Simulation summary

## Ti2MoNi9 (space group P4/mmm)
DFT (r2SCAN) results
a-axis length: 3.577 angstrom
lattice parameter c: 10.79 angstrom